At the r2SCAN level, the 119Sn Mössbauer resonance in AgSnTeO<sub>6</sub> (C2/c) shows an isomer shift at Sn nuclei (CaSnO<sub>3</sub> or SnO<sub>2</sub> standard) of 0.18 mm/s, a quadrupole splitting ΔE<sub>Q</sub> of Sn of -0.94 mm/s, a principal component of the electric field gradient at the tin site of 10.2 ×10²¹ V/m² and a Sn quadrupolar asymmetry parameter η<sub>Q</sub> of 0.85.